First-principles data

- trigonal Ni<sub>2</sub>Al<sub>3</sub> (space group P-3m1), interstitial iodine diffusion, I on the Al site with that atom kicked out in the ground state, at the highest saddle point for 3D diffusion, where I has 6 Ni and 8 Al neighbors: r2SCAN shortest I-Ni distance 2.57 Å, shortest I-Al distance 2.58 Å, distance of I from the nearest ideal Al site 2.09 Å